1. PbSi$_{5}$C$_{6}$ (Pmm2, no. 25): EV93 (remark: doubtful) hole conductivity effective mass (directional harmonic mean) 0.744 m_e